DFT results

TaZrGe2 (space group #25), -1.6% uniaxial strain along [010] / DFT-PBEsol / longest distance from Ta to its first shell of neighbours: 3.117 Å / mean transverse strain: 0.630 %
Ta2O5 (space group #65), -0.5% biaxial strain in the (010) plane / DFT (LDA) / longest distance from Ta to its first shell of neighbours: 2.186 Å / strain normal to the (010) plane: 0.314 %
TaScMg2 (space group #25) / DFT-PBEsol / longest distance from Ta to its first shell of neighbours: 3.151 Å
WTa3C4 (space group #15), +0.8% uniaxial strain along [100] / DFT (LDA) / longest distance from Ta to its first shell of neighbours: 2.233 Å / mean transverse strain: -0.211 %
VTiTa2C4 (space group #10), -2% biaxial strain in the (010) plane / DFT-PBEsol / longest distance from Ta to its first shell of neighbours: 2.195 Å / strain normal to the (010) plane: 1.232 %
HfTa2Nb3C6 (space group Cm), -1.5% biaxial strain in the (100) plane / DFT-PBEsol / longest distance from Ta to its first shell of neighbours: 2.217 Å / strain normal to the (100) plane: 1.069 %
VTa3O10 (space group #6), +1.2% biaxial strain in the (001) plane / DFT (LDA) / longest distance from Ta to its first shell of neighbours: 2.192 Å / strain normal to the (001) plane: -1.074 %
ordered Ta0.5Nb0.5O2 (space group #47), -1.2% uniaxial strain along [010] / DFT-r2SCAN / longest distance from Ta to its first shell of neighbours: 2.064 Å / mean transverse strain: 0.312 %
TaGaSe4 (space group #10), +1.5% uniaxial strain along [001] / PBE+D3(BJ) / longest distance from Ta to its first shell of neighbours: 2.610 Å / mean transverse strain: -0.378 %
ordered Ta0.25Nb0.75N (space group #25), +4.5% biaxial strain in the (001) plane / DFT-PBEsol / longest distance from Ta to its first shell of neighbours: 2.286 Å / strain normal to the (001) plane: -2.286 %
ordered NaTa0.5Nb0.5O3 (space group #146) / DFT-PBEsol (remark: doubtful) / longest distance from Ta to its first shell of neighbours: 2.049 Å
TaScB2 (space group #31), +0.75% uniaxial strain along [010] / DFT-PBEsol / longest distance from Ta to its first shell of neighbours: 2.614 Å / mean transverse strain: -0.149 %
Ti2TaCo6Al3 (space group Pmm2), +1% biaxial strain in the (001) plane / DFT-PBEsol / longest distance from Ta to its first shell of neighbours: 2.778 Å / strain normal to the (001) plane: -1.146 %
Ta2HfC3 (space group #71) / DFT-PBEsol / longest distance from Ta to its first shell of neighbours: 2.244 Å
TiTaN2 (space group #44), +3% biaxial strain in the (010) plane / DFT-PBE / longest distance from Ta to its first shell of neighbours: 2.226 Å / strain normal to the (010) plane: -0.836 %
ordered Ta0.5Nb0.5As0.5P0.5 (space group #44), +1.6% biaxial strain in the (001) plane / DFT-PBE / longest distance from Ta to its first shell of neighbours: 2.638 Å / strain normal to the (001) plane: -1.453 %